[HSE] intermetallic Fe2PtNi4 [Cm], (010) surface plane, 6.4-Å-thick slab (remark: doubtful: it includes the strain energy of another functional's geometry): surface energy = 2.02 J/m²
[r²SCAN] intermetallic La2Au2Ga [P4/mbm], (100) surface plane, 11.8-Å-thick slab: surface energy = 1.06 J/m²
[PET-MAD-S 1.6 (machine-learned potential)] intermetallic Ag3Sn [P63/mmc], (0001) surface plane, 7.1-Å-thick slab: surface energy = 0.72 J/m²
[HSE] HfO2 (hafnium oxide) [Pbcn], (010) surface plane, 11.4-Å-thick slab: surface energy = 1.41 J/m²